DFT results

At the r2SCAN+rVV10 level, rhenium-doped 2H-WSe2 (P63/mmc) at a doping level of 5.0×10²⁰ atoms/cm³ (3.12% W-site substitution) (bulk layered crystal, periodic array of neutral dopants, at the undoped r2SCAN+rVV10 lattice, site symmetry mm2) (remark: not checked against measurements; another form is close in energy, and other methods may prefer it) shows an average first-shell distance around rhenium of 2.518 Å, a length of the shortest bond to rhenium of 2.482 Å, a maximum nearest-neighbour distance of Re of 2.536 Å, a distance of Re from the ideal lattice position of 0.16 Å, a spin magnetic moment per dopant atom of 0.99 μB and an avg. NN bond length of the replaced host atom (undoped) of 2.533 Å.
According to r2SCAN+rVV10, 2H-MoTe2 (P63/mmc) with Re on 12.5% of the Mo sites (1.6×10²¹ cm⁻³) (bulk layered crystal, periodic array of neutral dopants, at the undoped r2SCAN+rVV10 lattice, site symmetry mm2) (remark: not checked against measurements; another form is close in energy, and other methods may prefer it) has an average first-shell distance around rhenium of 2.700 Å, a length of the shortest bond to rhenium of 2.662 Å, a maximum nearest-neighbour distance of Re of 2.719 Å, a distance of Re from the ideal lattice position of 0.23 Å, a spin magnetic moment per dopant atom of 0.99 μB and an avg. NN bond length of the replaced host atom (undoped) of 2.722 Å.